Computed values

Within PBE+D3(BJ), In2SeS [P-6m2] is found to have a mean electron effective mass of 0.10 electron masses.